Computed values

Q: What does r2SCAN+rVV10 give for the band of the O-H stretch of hydrogen-bonded OH bonded to Si (the highest in wavenumber of 3 such; one mode per cell) at the reacting site before the step O-H* + HfCl4 → O-HfCl3* + HCl on amorphous SiO₂ with 4.1 OH/nm² (slab model with a cell area of 1.5 nm²) (remark: one small patch, and a learned potential made the glass)?
A: The avg. bond length (stretching bonds) is 0.968 angstrom, the Cartesian force constant of the bonded pair projected onto the bond axis is 46.8 eV/Å² and the d(H···O) is 2.03 angstrom.